Simulation summary

3C-carborundum (F-43m, No. 216), (V_Si + N_C) complex, 3C polytype, charge -1, C3v symmetry, atom: the defect's N, with 3 Si as neighbours
functional: HSE06 at r²SCAN's lattice
single-atom (Einstein) wavenumber (stiffest axis, with all other atoms held): 755 cm-1

anatase titanium(IV) oxide, He_i center, minimum-energy geometry along the jump path
functional: DFT (r2SCAN)
remark: not checked against measurements
relaxation volume (charge 0): 2.5 Å³

cubic Ga7AlAs8 (F-43m, No. 216), F_As center, ordered-alloy host, Wyckoff position 16e, coordinated by 1 Al and 3 Ga (mean bond length 2.45 Å)
functional: r²SCAN with HSE06 band edges
remark: such peaks were too low in GaN
emission peak if radiative (electron capture at charge +2): 0.48 eV

Sn single atom on defective free-standing 1H-MoTe2 monolayer with one missing Mo atom
functional: HSE06+rVV10 on r²SCAN+rVV10 geometries
remark: not checked against measurements; a trap on the path costs more to leave; leaving the opening costs more
barrier to pass through the sheet from where it lands: 0.26 eV

fluorinated β-Ga2O3(010), θ(F) = 11.6 nm⁻², ligand transfer F* + TiCl4 → Cl* + TiFCl3, which hands Cl to a top Ga atom (originally bonded to 3 F and 2 O; already with 2 Cl in place of as many F), surface area of 1.37 nm² per cell
functional: HSE06-D3(BJ)//r²SCAN+rVV10
remark: r2SCAN+rVV10 missed its lab check on barriers; a higher saddle may lie on the way; a more strongly bound state lies off this path; no saddle was found; the ligand ends on another atom; the surface is metastable, as it has a lower form
overall barrier (largest rise from any state to a later one, desorption included): 0.78 eV

zincblende zinc monosulfide (F-43m, No. 216), Cu_Zn center, atoms exchanged with reservoirs of the pure elements
functional: r²SCAN with HSE06 band edges
remark: not checked against measurements
formation energy with Fermi level in mid gap: 1.49 eV
most stable charge with Fermi level in mid gap: -1 e

monoclinic hafnium(IV) oxide (P2_1/c, No. 14), (Nb_Hf + Ba_Hf) complex, charge -2, spin 1/2, about C1 symmetry, nucleus: Nb with 7 O at 1.92 to 2.38 Å, part of the defect and with the most spin
functional: DD-PBE0 on HSE06 geometries
remark: transition-metal guests' couplings missed their lab check; the orbital term is left out, and may be large
axial ⁹³Nb hyperfine coupling b (A∥ = a + 2b): -101 MHz

cubic hafnium(III) nitride (HfN) (Fm-3m, No. 225), Ge_Hf center
functional: PBEsol on r²SCAN geometries
remark: not checked against measurements
solution energy (against bulk Ge and bulk Hf): 5.19 eV

aluminium nitride (AlN), (Ti_Al + O_N) complex, ground-state structure at each charge state q
functional: DD-r²SCAN
remark: not checked against measurements
lowest principal value of the elastic dipole (positive if it expands the crystal) (charge 0): 3.0 eV
middle principal value of the elastic dipole (positive if it expands the crystal) (charge 0): 9.1 eV
highest principal value of the elastic dipole (positive if it expands the crystal) (charge 0): 12.3 eV

amorphous In-Ga-Zn oxide (In:Ga:Zn = 4:2:3), O atom (bonded to 4 Zn; 3.64 Å from the defect) at an O vacancy holding one H (charge -1; as H on metal; the missing O was bonded to 1 In, 1 Ga and 2 Zn; nearest metals Ga at 1.7 Å, Zn at 1.9 Å, Zn at 1.9 Å, In at 2.6 Å and Ga at 3.2 Å)
functional: LAK on r²SCAN geometries
remark: such values missed their lab check; a learned potential made the glass; metals trap two of the electrons, and in HSE06 such forms are almost never as stable as charge +1
quadrupole coupling C_Q of ¹⁷O: -1.22 MHz

a-InGaZnO (In:Ga:Zn = 1:3:6), Zn atom (bonded to 4 O; 3.47 Å from the defect) (the lower in coupling of 2 such) at an O vacancy holding one H (charge -1; as H on metal; the missing O was bonded to 1 Ga and 3 Zn; nearest metals Zn at 1.5 Å, Ga at 1.7 Å, Zn at 2.0 Å, Zn at 2.3 Å and Ga at 3.5 Å)
functional: LAK on r²SCAN geometries
remark: such values missed their lab check; a learned potential made the glass; metals trap two of the electrons, and in HSE06 such forms are almost never as stable as charge +1
quadrupole coupling C_Q of ⁶⁷Zn: 16.3 MHz

tetragonal (P42/nmc) HfO2 with Ca on 3.12% of the cation sites, compensating vacancies on 1.56% of the O sites and uncompensated vacancies on 3.12% of the O sites, stress-free, one quasi-random Hf31CaO61 cell
functional: r²SCAN+rVV10
remark: the tetragonal cell is distorted, and is tetragonal only on average
mean Born effective charge of Ca: 2.64 e
mean Born effective charge of Hf: 5.10 e
mean Born effective charge of O: -2.63 e

C5H4CH3(ads) layer on the Ir(100) slab, in-plane cell area 1.86 nm²
functional: rev-vdW-DF2
remark: a forced packing, past saturation
work function (3.2 per nm²): 3.60 eV
mean Bader charge per adsorbate (3.2 per nm²): -0.33 e

polar Pca2₁ phase of ZrO2 with 12.5 cat.% La and compensating vacancies on 3.12% of O sites, film constrained in plane to the (001) net of the polar phase, biaxially strained by +2%, own lowest-energy orientation, alloy modeled by one Zr28La4O62 SQS
functional: HSE06 on r²SCAN+rVV10 geometries
remark: not checked against measurements; the polar phase is strongly distorted; the best-oriented polar phase is strongly distorted
highest filled level relative to the polar Pca21 film's (aligned at the anions): -0.02 eV
lowest empty level relative to the polar Pca21 film's (aligned at the anions): 0.03 eV

aqueous oxidation of the Si-H bond of SiH-H on an edge of a ten-atom cage cut from silicon and capped with H, as on a (100) face (a cluster model of silicon) by ClO⁻, with 3 extra water molecules treated explicitly, 1 mol L⁻¹ etchant, oxidation via a multistep mechanism
functional: ωB97M-V/SMD//B3LYP-D4
remark: this method missed its lab check; in ωB97M-V/SMD it lies below a neighboring minimum, so is no barrier from that side
Gibbs energy of the first transition state relative to the separated reactants (Si-O forms, 25 °C): 45.8 kJ/mol

dissociation of adsorbed CH3CH(CH3)OH into adsorbed CH3CH(CH2)OH and H on Cl-precovered Ru(0001) (5.9 Cl atoms per nm²), in-plane cell area 1.02 nm²
functional: harmonic transition-state theory on rev-vdW-DF2
remark: this method missed its lab check on clean surfaces' barriers; may be too fast, as any rise to the separated fragments isn't counted
log10 of the forward rate constant in s⁻¹ (200 °C): 5.6
log10 of the forward rate constant in s⁻¹ (300 °C): 6.6
log10 of the forward rate constant in s⁻¹ (400 °C): 7.4

yttrium and vanadium co-doped o-HfO2 (Pbcn), dopant contents 9.38% Y and 9.38% V of cation sites, fully relaxed, single Hf26Y3V3O64 SQS
functional: DFT (r2SCAN)
remark: not checked against measurements
shortest edge of the pseudocubic cell: 4.907 Å
middle edge of the pseudocubic cell: 5.202 Å
longest edge of the pseudocubic cell: 5.723 Å

o-Hf0.5Zr0.5O2 layer with a TiN(111) electrode on each side, Ti atom (bonded to 3 N at 2.09 to 2.13 Å and 2 O at 2.11 to 2.27 Å; bonded to the added O; in the electrode's outer plane that the polarization points towards) at interstitial O (1.4 Å outside the electrode's outer plane that the polarization points towards) in a stack
functional: r²SCAN ΔSCF
remark: atoms' shifts narrowly missed their lab check; one small model of the interface; the stack's own moments are left out
core-level Ti 2p3/2 binding energy (from the Fermi level, calibrated to one measured line): 454.73 eV
core-level Ti 2p binding-energy shift (relative to the mean line inside the electrode without the defect): -0.39 eV

reaction ZrCpCl3* → ZrCpCl2* + Cl* on Al-terminated D023-ZrAl3(110)
functional: rev-vdW-DF2
remark: this method missed its lab check
activation barrier from the adsorbed reactant: 0.10 eV
energy of the transition state relative to the gas-phase reactant: -1.54 eV

third intermediate in the aqueous cleavage of the Si-O bond of Si(NH2)3-OSiH3 (a cluster model of silicon oxynitride) by H2PO4⁻, 3 further explicit waters, etchant at 1 mol/L, associative path; at this point: adduct
functional: B3LYP-D4/C-PCM
Si-O distance (bond to the leaving group): 1.633 Å

bare Mo(110), band of the antisymmetric deformation of CH3 bonded to N (the lower in wavenumber of 2 such; 2 modes per cell) at the reacting site before the step NMe2* → NMe* + CH3* (earlier: NMe2 is adsorbed alone), 1.1 nm² cell
functional: rev-vdW-DF2
remark: such values missed their lab check in r2SCAN+rVV10
harmonic wavenumber (intensity-weighted mean): 1337 cm-1

a-InGaZnO (In:Ga:Zn = 2:3:1), O atom (bonded to 3 Ga; 2.49 Å from the defect) at interstitial H (charge -1; as H on metal; nearest metals Ga at 1.7 Å, In at 2.2 Å, Ga at 2.8 Å, Zn at 2.9 Å and In at 3.0 Å)
functional: DFT (r2SCAN)
remark: such values missed their lab check; a learned potential made the glass; usually not the lowest form at this charge; includes a lasting rearrangement of the glass
quadrupole coupling C_Q of ¹⁷O: 5.19 MHz
field-gradient asymmetry η: 0.57

amorphous InZnO_x (In/Zn = 5/1), O atom (bonded to 1 In and 3 Zn; 3.18 Å from the defect) at interstitial H (charge -1; as a hydroxyl; nearest metals Zn at 2.4 Å, Zn at 2.4 Å, Zn at 2.5 Å, In at 2.5 Å and In at 3.1 Å)
functional: DFT (r2SCAN)
remark: not checked against measurements; a learned potential made the glass; metals trap two of the electrons, and in HSE06 such forms are almost never as stable as charge +1; includes a lasting rearrangement of the glass; without the cell's charged background, about 0.2 eV higher per unit of positive charge; with the core hole its sign may differ
initial-state O 1s binding-energy shift (relative to its element's mean in the defect-free film): 0.39 eV
initial-state O 1s binding-energy shift (relative to the same atom without the defect): 0.21 eV

substitutionally Cl-doped HfS2 (P-3m1, 5.56% of S sites, 1.7×10²¹ cm⁻³), layered crystal in bulk form, neutral dopant superlattice, r2SCAN+rVV10 cell parameters of the undoped host, SOC excluded
functional: TASK on r²SCAN+rVV10 geometries
remark: not checked against measurements
dopant scattering potential for electrons (rms matrix element times cell volume, between states 0.76 Å⁻¹ apart and 0.17 eV from the band edge): 18 eV Å³